Crystal, Symmetry, System, Functional, Remark, Result, expt.
In2SeS, P-3m1, "sheet, 3 layers", LDA, -, harmonic mean of the directional hole effective masses 1.874 m_e, -
blue gold (AuIn2), -, -, PBE, -, N(E) within ~0.2 eV of E_F 0.334 states/eV per atom; average Fermi velocity 12.15 10⁵ m/s, -
W2MoS3Se3, Cm, -, HSE06@PBE, -, "calculated direct gap E_g,dir 2.129 eV", -
cubic perovskite CsCdBr3, -, -, rev-vdW-DF2, -, bulk modulus K 28 GPa, -
MgCd4ZnSe5S, Pm, -, LDA, -, harmonic mean of the directional hole effective masses 0.221 m_e; ΔE_mix vs. Pm MgCd4ZnSe6 and Pm MgCd4ZnS6 8.436 meV/atom, -
(0001) WSn2 surface, P6222, 7.5 Å film, r²SCAN, -, work function Φ 4.24 eV, -
Ta2NbN3, -, "(10-10) film, about 9 Å thick (on the ordered crystal's own axes)", LDA, -, N(E) within ~0.2 eV of E_F 0.520 states/eV per atom, -
(101) Bi2O2Se surface, I4/mmm, 11.2 Å film, HSE06@PBE, -, calculated energy band gap 2.06 eV, -
InAlSb2, R3m, "(11-20) surface, 11.1 Å film", PBEsol, -, CBM depth below vacuum 4.03 eV, -
InAl2As2Sb, P3m1, -, PET-OMat-S (machine-learned potential), -, bulk modulus K 52 GPa, -
FeCo3PtNi3, P-4m2, -, PBEsol, -, net spin moment 1.24 μ_B/atom, -
HfTiGa4, I-4m2, -, PBEsol, -, a-axis lattice constant 3.949 Å; unit-cell parameter c 24.67 Å, -
(001) PtCu2Al2 surface, C2/m, 4.5 Å film, PBEsol, doubtful, N(E) within ~0.2 eV of E_F 0.492 states/eV per atom, -
WMoSi4, -, "(100) film, about 8 Å thick ({001} on the underlying tetragonal axes)", PBEsol, -, N(E) within ~0.2 eV of E_F 0.556 states/eV per atom, -
AgReO4, I41/a, -, PW91, doubtful: it includes the strain energy of another functional's geometry, formation enthalpy -1.33 eV/atom, "formation enthalpy = -176 kcal/mol, or -1.27 eV/atom (298 K)"
Bi2Se3, Pnma, "Cr at the Bi position (Cr_Bi) (site 1 of 2), 12.5% Cr", r2SCAN+rVV10, -, total magnetization of the cell 3 μ_B; maximum atom-resolved spin moment 3.254 μ_B, -
huntite-type YFe3B4O12, R32, "N at the O position (N_O) (site 3 of 3), 8.33% N", r²SCAN, not the ground state, total magnetization of the cell 14 μ_B; maximum atom-resolved spin moment 4.195 μ_B, -
(100) Cu3Si surface, I4/mmm, 7.2 Å film, revPBE, doubtful: it includes the strain energy of another functional's geometry, surface energy per unit area 1.11 J/m², -
(001) rutile GeO2 surface, P42/mnm, 4.3 Å film, r²SCAN, doubtful: it includes the strain energy of another functional's geometry, surface energy per unit area 2.61 J/m², -
(11-20) Ga3Al2PAs4 surface, R3m, 4.0 Å film, PBE, -, surface energy per unit area 0.50 J/m², -
(111) Fe3Ge surface, Pm-3m, 4.1 Å film, PBE, doubtful: it includes the strain energy of another functional's geometry, surface energy per unit area 1.50 J/m², -
Pb5SSe2Te2, R3m, "(11-20) surface, 6.6 Å film", PBEsol, -, surface energy per unit area 0.49 J/m², -
(11-20) SnGeSi4 surface, P3m1, "8.1 Å film, hydrogen-capped", PBE, -, surface energy referenced to the bulk and molecular H2 0.114 J/m², -
Sr2PtAgAs2, P-6m2, -, PBEsol, -, formation enthalpy -0.89 eV/atom, -
(110) KHg2 surface, Imma, 4.3 Å film, r²SCAN, -, mean nearest-neighbor separation 3.238 Å; z_max − z_min of the slab's atomic positions 3.394 Å; minimum distance between any two atoms 3.090 Å, -
A15 V3Si, Pm-3n, -, r²SCAN, doubtful, N(E) within ~0.4 eV of E_F 1.092 states/eV per atom, -
(110) chalcopyrite CuInS2 surface, I-42d, 7.9 Å film, PBE, -, mean nearest-neighbor separation 2.317 Å; z_max − z_min of the slab's atomic positions 6.309 Å; minimum distance between any two atoms 2.214 Å, -
Li2CuO2, Immm, -, rSCAN, doubtful, N(E) within ~0.4 eV of E_F 0.441 states/eV per atom, -
β-Ge3N4, -, "neutral missing N atom (V_N) (site 1 of 2), 28-atom cell, Ge-rich", PBEsol, -, E_f 2.31 eV, -
Hf2ZrTi2S10, C2, -, PBE+D3(BJ), -, average interlayer distance d 5.653 Å, -
C15 ScAl2, -, "Zr at the Sc position (Zr_Sc), 1 in 8", r2SCAN+SOC, -, N(E) within ~0.4 eV of E_F 0.469 states/eV per atom, -
ZnSiCS, R3m, -, HSE06@PBE, -, "calculated direct gap E_g,dir 3.117 eV", -